Simulation summary

Task: estimate the DFT-r2SCAN result for FeGeMn2N (I4/mcm) (remark: doubtful: a missing or small moment may come from starting with too little spin, or none).
Answer: V/N 10.2 A^3/atom

Task: estimate the PBEsol+SOC result for Fe4H4TiZr3 (Fmm2).
Answer: calculated VBM–CBM gap 0.00 eV

Q: What does SevenNet-0 (machine-learned potential) give for Se substituting for N in Al6C3N2 (R-3m) (1 in 8)?
A: The substitution energy is 1.84 eV.

Task: estimate the DFT-r2SCAN result for a Re-for-W substitution in Al5W (P6_322) (site fraction 1/6).
Answer: density of states within about 0.4 eV of the Fermi energy 0.189 states/eV per atom